Simulation summary

* Ga8MgCs3 (I-4m2): PBEsol net magnetic moment μ 0.00 μ_B/atom
* In2LuLi (Fm-3m): r2SCAN net magnetic moment μ 0.00 μ_B/atom